r2SCAN run on Sc2SiTe (R-3m) finished: magnetic moment per atom = 0.0 μ_B/atom
r2SCAN run on Ta2Ni3 (P4/nmm) finished: magnetic moment per atom = 0.0 μ_B/atom
vdW-DF-cx run on Bi4Te3Se3 (R3m) finished: magnetic moment per atom = 0.0 μ_B/atom
r2SCAN+rVV10 run on Sc3SnTe2 (Immm) finished: magnetic moment per atom = 0.0 μ_B/atom
r2SCAN run on In8As8BrF47 (P1) finished: magnetic moment per atom = 0.0 μ_B/atom
HSE06+D3 run on stannite InZn2CuSe4 finished: magnetic moment per atom = 0.0 μ_B/atom
r2SCAN run on Bi2SrO4 (C2/m) finished: magnetic moment per atom = 0.0 μ_B/atom
r2SCAN+rVV10 run on Sr4TmO10B3 (Cm) (remark: 4f moments left out) finished: magnetic moment per atom = 0.0 μ_B/atom